Simulation summary

formula & symmetry & system & functional & remark & result \\
\hline
tantalum boride (TaB₂) & P6/mmm & Pt_{Ta} defect & RPBE on r²SCAN geometries & not checked against measurements & heat of solution of platinum (references: bulk Pt and bulk Ta) 3.05 eV \\
Ni2Al3 & P-3m1 & I trapped at a vacancy of Ni, I next to 4 Ni and 5 Al, one Al atom moved from its own site to a site of Ni, including the vacancy's formation, I taken from HI with release of H2, removed Ni referred to the pure element & r2SCAN meta-GGA & not checked against measurements & heat of solution without zero-point correction 5.31 eV; solution energy E_sol including zero-point energy 5.33 eV \\
niobium silicide (NbSi₂) & P6₂22 & Bi_{Si} defect, chemical-potential range limited by precipitation of the pure elements or by vacancies forming spontaneously, without other compounds as competing phases & r2SCAN meta-GGA & not checked against measurements & dissolution energy of Bi from bulk Bi (Nb-rich) 2.18 eV; dissolution energy of Bi from bulk Bi (Si-rich) 2.98 eV \\
tungsten silicide (WSi₂) & I4/mmm & Zr_{Si} defect, chemical-potential range limited by precipitation of the pure elements or by vacancies forming spontaneously, without other compounds as competing phases & PBEsol on r²SCAN geometries & not checked against measurements; may not be converged with the cell's size & dissolution energy of Zr from bulk Zr (W-rich) 1.81 eV; dissolution energy of Zr from bulk Zr (Si-rich) 2.48 eV \\
zirconium carbide (ZrC) & Fm-3m & Bi_{C} defect & r2SCAN meta-GGA & not checked against measurements & Bi impurity formation energy, referenced to bulk Bi and diamond 6.80 eV \\
Ru-Ti compound RuTi & Pm-3m & Zr_{Ti} defect, chemical-potential range limited by precipitation of the pure elements or by vacancies forming spontaneously, without other compounds as competing phases & r2SCAN meta-GGA & not checked against measurements & dissolution energy of Zr from bulk Zr (Ru-rich) -1.06 eV; dissolution energy of Zr from bulk Zr (Ti-rich) 0.64 eV \\
La interstitial in a-Zr₂Al₂O₇ & - & q = +3, EF = Eg/2 above the VBM, average of the lowest-energy sites of all cells & r²SCAN+rVV10 on r²SCAN geometries & not checked against measurements; a learned potential made the glass & incorporation energy with respect to bulk La -4.84 eV; solution energy (atomic La reference) -9.06 eV \\
titanium aluminum nitride (TiAlN₂) & I4₁/amd & Beᵢ defect, chemically ordered alloy & optB86b-vdW on r²SCAN geometries & not checked against measurements & heat of solution of Be from bulk beryllium 4.15 eV \\
Ti-Al compound TiAl₃ & I4/mmm & Cd_{Ti} defect, chemical-potential range limited by precipitation of the pure elements or by vacancies forming spontaneously, without other compounds as competing phases & RPBE on r²SCAN geometries & not checked against measurements & dissolution energy of Cd from bulk Cd (Ti-rich) 2.71 eV; dissolution energy of Cd from bulk Cd (Al-rich) 1.16 eV \\
cobalt silicide (CoSi₂) & Fm-3m & Nbᵢ defect & RPBE on r²SCAN geometries & not checked against measurements & heat of solution of Nb from bulk niobium 0.12 eV \\
titanium silicide (TiSi₂) & Cmcm & Ta_{Ti} defect & r2SCAN meta-GGA & not checked against measurements & heat of solution of tantalum (references: bulk Ta and bulk Ti) 0.71 eV \\
tantalum silicide (TaSi₂) & P6₂22 & Be_{Si} defect, chemical-potential range limited by precipitation of the pure elements or by vacancies forming spontaneously, without other compounds as competing phases & RPBE on r²SCAN geometries & not checked against measurements & dissolution energy of Be from bulk Be (Ta-rich) -0.29 eV; dissolution energy of Be from bulk Be (Si-rich) 0.37 eV \\
HfB2 & P6/mmm & W on Hf's site, rich limits set by the pure elements or spontaneous vacancies, ignoring other compounds & optB86b-vdW on r²SCAN geometries & not checked against measurements; may not be converged with the cell's size & dissolution energy of W from bulk W (Hf-rich) 2.77 eV; dissolution energy of W from bulk W (B-rich) -0.35 eV \\
single Sn impurity atom in glassy SiO₂ with 1 OH group to 6 Si & - & charge state 0, averaged over the lowest-energy site in each cell & r2SCAN meta-GGA & not checked against measurements; the glass is a bond-switching model & incorporation energy with respect to bulk Sn 0.91 eV; solution energy (atomic Sn reference) -2.22 eV \\
Ta4N5 & I4/m & Mn on Ta's site, rich limits set by the pure elements or spontaneous vacancies, ignoring other compounds & PBEsol on r²SCAN geometries & not checked against measurements & dissolution energy of Mn from bulk Mn (Ta-rich) 2.57 eV; dissolution energy of Mn from bulk Mn (N-rich) -0.27 eV \\
Bi interstitial in a-Ta₄N₅ & - & geometry-optimized from the largest cavities, site average & PBEsol on r²SCAN geometries & not checked against measurements; a learned potential made the glass; an estimate, as the glass settled further at some sites & incorporation energy with respect to bulk Bi 1.80 eV \\
Pt-Al compound PtAl₂ & Fm-3m & Zn_{Al} defect & PBEsol on r²SCAN geometries & not checked against measurements & heat of solution of zinc (references: bulk Zn and bulk Al) 0.83 eV \\
niobium nitride (NbN) & P-6m2 & Sc_{Nb} defect, chemical-potential range limited by precipitation of the pure elements or by vacancies forming spontaneously, without other compounds as competing phases & r2SCAN meta-GGA & not checked against measurements & dissolution energy of Sc from bulk Sc (Nb-rich) -0.08 eV; dissolution energy of Sc from bulk Sc (N-rich) -2.74 eV \\
Ta2AlC & P63/mmc & interstitial N, most stable site, N next to 3 Al and 2 Ta, N taken from NH3 with release of H2 & r²SCAN+rVV10 on rescaled r²SCAN geometries & not checked against measurements & heat of solution without zero-point correction -0.74 eV; impurity solution energy after r2SCAN zero-point correction -1.15 eV \\
molybdenum nitride (MoN) & Pnma & bound P–vacancy pair, with the vacancy on the Mo site,, P coordinated by 3 N, vacancy formation energy included, P from PH₃ releasing H₂, removed Mo referenced to elemental Mo & r2SCAN meta-GGA & not checked against measurements; the defect's cell may have distorted, which slightly raises its energy & heat of solution without zero-point correction 3.66 eV; solution energy E_sol including zero-point energy 3.48 eV \\
hafnium carbide (HfC) & Fm-3m & bound B–vacancy pair, with the vacancy on the C site,, B–Hf coordination number 6, E_f(V_C) included, reference states: rhombohedral α-B and elemental C & RPBE on rescaled r²SCAN geometries & not checked against measurements & heat of solution without zero-point correction 1.25 eV \\
Ru-Al compound Ru₂Al₃ & I4/mmm & Zr_{Ru} defect, chemical-potential range limited by precipitation of the pure elements or by vacancies forming spontaneously, without other compounds as competing phases & RPBE on r²SCAN geometries & not checked against measurements & dissolution energy of Zr from bulk Zr (Ru-rich) 1.43 eV; dissolution energy of Zr from bulk Zr (Al-rich) -0.25 eV \\
molybdenum phosphide (MoP) & P-6m2 & Pd_{Mo} defect, chemical-potential range limited by precipitation of the pure elements or by vacancies forming spontaneously, without other compounds as competing phases & RPBE on r²SCAN geometries & not checked against measurements & dissolution energy of Pd from bulk Pd (Mo-rich) 1.65 eV; dissolution energy of Pd from bulk Pd (P-rich) 0.39 eV \\
tungsten carbide (W₂C) & P-31m & Cd_{W} defect, chemical-potential range limited by precipitation of the pure elements or by vacancies forming spontaneously, without other compounds as competing phases & PBEsol on r²SCAN geometries & not checked against measurements & dissolution energy of Cd from bulk Cd (W-rich) 2.69 eV; dissolution energy of Cd from bulk Cd (C-rich) 2.58 eV \\